Simulation summary

With r²SCAN+D3(BJ), we obtain for Al3BN2P2 [P3m1] a volume per atom of 13.0 Å3/atom.
Calculations on InRuZr2 [P4/mmm] with HSE06 yield a volume per atom of 19.8 Å3/atom.